[HSE06-D3(BJ)//r²SCAN+rVV10] bulk ZrF4 (C2/c), etch reaction ZrF4(s) + 2 Hacnac(g) → ZrF2(acnac)2(g) + 2 HF(g) (acnac = 4-iminopent-2-en-2-olate) (remark: only r2SCAN+rVV10 has a lab check's verdict): energy change of the overall reaction per etched atom = 2.19 eV
[HSE06-D3(BJ)//r²SCAN+rVV10] bare NiO(100) surface, reaction Ni* + 2 HCl(g) + PMe3(g) → Ni vacancy holding 2 H + NiCl2(PMe3)(g) at a top Ni atom (originally bonded to 5 O), 1.38 nm² cell (remark: not checked against measurements; a structure isn't fully relaxed; another spin state is close in energy): energy change of the overall reaction per etched atom = -0.68 eV
[HSE06-D3(BJ)//r²SCAN+rVV10] chlorinated m-HfO2(-111) with 9.2 Cl/nm², reaction Hf* + 4 Cl* + 4 CH3SH(g) → Hf vacancy + Hf(SCH3)4(g) + 4 HCl(g) at a top Hf atom (originally bonded to 4 O and 3 Cl), 1.31 nm² cell (remark: r2SCAN+rVV10 missed its lab check on which materials etch; includes the strain of a crowded layer; may include a rearrangement of the surface): energy change of the overall reaction per etched atom = 4.62 eV
[RPBE//r²SCAN+rVV10] CaF2 surface with (111) orientation, reaction Ca* + 2 F* + 2 pyridine(g) → Ca vacancy + CaF2(py)2(g) (py = pyridine) at a top Ca atom (originally bonded to 7 F), 1.52 nm² cell (remark: not checked against measurements): energy change of the overall reaction per etched atom = 3.28 eV
[r²SCAN+rVV10] six-coordinate site of α-AlF3(01-12), reaction Al* + 3 F* + 2 CO(g) → Al vacancy + AlF3(CO)2(g) at a top Al atom (originally bonded to 6 F), 1.92 nm² cell (remark: not checked against measurements): energy change of the overall reaction per etched atom = 4.59 eV
[RPBE//r²SCAN+rVV10] GaF3(01-12) at its fivefold site, reaction Ga* + 3 F* + 2 C2H6(g) → Ga vacancy + GaF(C2H5)2(g) + 2 HF(g) at a top Ga atom (originally bonded to 5 F), 2.01 nm² cell (remark: r2SCAN+rVV10 missed its lab check on which materials etch): energy change of the overall reaction per etched atom = 3.98 eV
[RPBE//r²SCAN+rVV10] HfF4(100) with one added HfF4 unit, reaction Hf* + 4 F* + 2 CH3OH(g) → HfF2(OCH3)2(g) + 2 HF(g) at the added Hf atom (originally bonded to 6 F), 1.52 nm² cell (remark: r2SCAN+rVV10 missed its lab check on which materials etch): energy change of the overall reaction per etched atom = 0.79 eV
[r²SCAN+rVV10] CdF2 surface with (111) orientation, reaction Cd* + 2 F* + 2 HBr(g) → Cd vacancy + CdBr2(g) + 2 HF(g) at a top Cd atom (originally bonded to 7 F), 1.50 nm² cell (remark: this method missed its lab check on which materials etch): energy change of the overall reaction per etched atom = 2.63 eV
[rev-vdW-DF2//r²SCAN+rVV10] BaF2 surface with (111) orientation, reaction Ba* + 2 F* + TMEDA(g) → Ba vacancy + BaF2(TMEDA)(g) (TMEDA = tetramethylethylenediamine) at a top Ba atom (originally bonded to 7 F), 1.48 nm² cell (remark: not checked against measurements): energy change of the overall reaction per etched atom = 4.35 eV
[RPBE//r²SCAN+rVV10] MgF2 surface with (110) orientation, reaction Mg* + 2 F* + THF(g) → Mg vacancy + MgF2(THF)(g) at a top Mg atom (originally bonded to 5 F), 1.58 nm² cell (remark: not checked against measurements): energy change of the overall reaction per etched atom = 3.41 eV
[RPBE//r²SCAN+rVV10] LaCl3 surface with (10-10) orientation, reaction La* + 3 Cl* + 2 CH3COOH(g) → La vacancy + LaCl(CH3COO)2(g) + 2 HCl(g) at a top La atom (originally bonded to 8 Cl), 1.96 nm² cell (remark: r2SCAN+rVV10 missed its lab check on which materials etch): energy change of the overall reaction per etched atom = 2.00 eV
[rev-vdW-DF2//r²SCAN+rVV10] SnF4 bulk (I4/mmm), etch reaction SnF4(s) + 2 H(Me2amd)(g) → SnF2(Me2amd)2(g) + 2 HF(g) (Me2amd = N,N'-dimethylacetamidinate) (remark: only r2SCAN+rVV10 has a lab check's verdict): energy change of the overall reaction per etched atom = 0.77 eV
[HSE06-D3(BJ)//r²SCAN+rVV10] AgCl bulk (Fm-3m), etch reaction AgCl(s) + CH3OH(g) → Ag(OCH3)(g) + HCl(g) (remark: only r2SCAN+rVV10 has a lab check's verdict): energy change of the overall reaction per etched atom = 4.08 eV
[r²SCAN+rVV10] fluorinated (-111)-oriented slab of monoclinic HfO2 with 18.3 × 10¹⁴ fluorine atoms per cm², reaction Hf* + 4 F* + CF3COOH(g) → Hf vacancy + HfF3(CF3COO)(g) + HF(g) at a top Hf atom (originally bonded to 6 F; already out on the surface, 6.3 Å from its lattice site), in a rebuilt form of the surface, 1.31 nm² cell (remark: this method missed its lab check on which materials etch; the surface has many rebuilt forms, and lower ones may exist; the surface is metastable, as it has a lower form): energy change of the overall reaction per etched atom = 2.83 eV
[rev-vdW-DF2//r²SCAN+rVV10] MnCl2 surface with (10-14) orientation, reaction Mn* + 2 Cl* + 2 CH3OH(g) → Mn vacancy + Mn(OCH3)2(g) + 2 HCl(g) at a top Mn atom (originally bonded to 5 Cl), 1.58 nm² cell (remark: r2SCAN+rVV10 missed its lab check on which materials etch): energy change of the overall reaction per etched atom = 3.83 eV
[RPBE//r²SCAN+rVV10] bare (110) surface of rutile GeO2, reaction Ge* + 4 Hhfac(g) → Ge vacancy holding 4 H + Ge(hfac)4(g) at a top Ge atom (originally bonded to 5 O), 1.43 nm² cell (remark: r2SCAN+rVV10 missed its lab check on which materials etch; sensitive to the slab's thickness): energy change of the overall reaction per etched atom = 1.10 eV
[RPBE//r²SCAN+rVV10] ScF3(100) at its fivefold site, reaction Sc* + 3 F* + 2 THF(g) → Sc vacancy + ScF3(THF)2(g) at a top Sc atom (originally bonded to 5 F), 1.62 nm² cell (remark: not checked against measurements; includes a rearrangement of the surface; the vacancy's form may be peculiar to r2SCAN+rVV10): energy change of the overall reaction per etched atom = 3.16 eV
[ωB97M-V//r²SCAN+rVV10] CuCl bulk (F-43m), etch reaction CuCl(s) + THF(g) → CuCl(THF)(g) (remark: only r2SCAN+rVV10 has a lab check's verdict): energy change of the overall reaction per etched atom = 0.93 eV
[ωB97M-V//r²SCAN+rVV10] fluorinated α-Al2O3(0001), θ(F) = 10.2 nm⁻², reaction Al* + 3 F* + NH3(g) → Al vacancy + AlF2(NH2)(g) + HF(g) at a top Al atom (originally bonded to 3 F and 3 O), in a rebuilt form of the surface, 1.37 nm² cell (remark: r2SCAN+rVV10 missed its lab check on which materials etch; the surface has many rebuilt forms, and lower ones may exist): energy change of the overall reaction per etched atom = 5.48 eV
[r²SCAN+rVV10] FeF3(01-12) at its fivefold site, reaction Fe* + 3 F* + Hhfac(g) → Fe vacancy + FeF2(hfac)(g) + HF(g) at a top Fe atom (originally bonded to 5 F), 1.33 nm² cell (remark: this method missed its lab check on which materials etch): energy change of the overall reaction per etched atom = 4.05 eV
[rev-vdW-DF2//r²SCAN+rVV10] α-PdCl2(110), reaction Pd* + 2 Cl* + PEt3(g) → Pd vacancy + PdCl2(PEt3)(g) at a top Pd atom (originally bonded to 4 Cl), 1.55 nm² cell (remark: not checked against measurements): energy change of the overall reaction per etched atom = 1.40 eV
[RPBE//r²SCAN+rVV10] Cr2O3 bulk (R-3c), etch reaction 1/2 Cr2O3(s) + 3 CH3COOH(g) → Cr(CH3COO)3(g) + 1.5 H2O(g) (remark: only r2SCAN+rVV10 has a lab check's verdict; the last uptake includes an O atom's return to its site): energy change of the overall reaction per etched atom = 0.01 eV
[RPBE//r²SCAN+rVV10] Ni(111) surface with an adatom, reaction Ni* + 2 HCl(g) + TMEDA(g) → NiCl2(TMEDA)(g) + H2(g) (TMEDA = tetramethylethylenediamine) at the added Ni atom (originally bonded to 3 Ni), 1.30 nm² cell (remark: not checked against measurements): energy change of the overall reaction per etched atom = -1.35 eV
[r²SCAN+rVV10] ZnF2(101), reaction Zn* + 2 F* + 2 CH4(g) → Zn vacancy + Zn(CH3)2(g) + 2 HF(g) at a top Zn atom (originally bonded to 5 F), 1.32 nm² cell (remark: this method missed its lab check on which materials etch): energy change of the overall reaction per etched atom = 5.52 eV